First-principles data

Pt$_2$Al$_3$ [P-3m1, trigonal], under 16 GPa by DFT (r2SCAN) → change in volume -7.570 %
ordered In$_{0.25}$Ga$_{0.25}$Al$_{0.5}$N [P-42m, tetragonal], under 2.5 GPa by DFT-PBE → change in volume -1.425 %
LaLuO3 [P3m1], at 16 GPa by DFT-PBE → change in volume -10.09 %
Cu2CdSnO4 [P-3m1], at 8 GPa by DFT-PBEsol → change in volume -6.880 %
Mo$_3$Sb$_2$ [R-3m, rhombohedral], under 6 GPa by DFT (r2SCAN) → change in volume -4.037 %
hcp Mg, under 6 GPa by DFT (r2SCAN) → change in volume -11.17 %
SiO$_2$ [P6$_2$22, hexagonal], under 4 GPa by DFT-PBE → change in volume -2.901 %
Sr$_2$Hg$_2$CTe [P-6, hexagonal], under 1 GPa by DFT-PBE → change in volume -2.598 %
Ti$_2$InN MAX phase, under 12 GPa by DFT-PBEsol → change in volume -6.562 %
Be$_3$AlPBi$_2$ [P-6m2, hexagonal], under 4 GPa by DFT-PBE → change in volume -5.833 %
ordered KTa$_{0.5}$Nb$_{0.5}$O$_3$ [P4/mmm, tetragonal], under 2 GPa by DFT-PBEsol → change in volume -0.982 %
AlB$_3$N$_4$ [R3m, rhombohedral], under 3 GPa by DFT-PBE → change in volume -0.990 %